Simulation summary

Compound, Space group, Functional, Electronic DOS in a window of about ±0.4 eV centered on the Fermi energy [states/eV per atom], "E_rel (reference: P3m1 ordering, 40% unlike pairs) [meV/atom]"
NbMoSe2S2, P-6m2, PBE+D3(BJ), 0.401, 4.086